Calculated properties

| Crystal | Case | Method | Remark | C_Q (e²qQ/h) of ¹⁷O [MHz] | ηQ |
|---|---|---|---|---|---|
| InGaZnO4 in the amorphous phase | O atom (bonded to 1 In, 1 Ga and 1 Zn; 3.26 Å from the defect) at an O vacancy (charge +2; the missing O was bonded to 1 In and 3 Zn; nearest metals Zn at 2.0 Å, In at 2.2 Å, Zn at 2.4 Å, Zn at 2.7 Å and Zn at 3.3 Å) | r²SCAN | such values missed their lab check; a learned potential made the glass; includes a lasting rearrangement of the glass; the sign means little, as η is near 1 | -3.04 | 0.94 |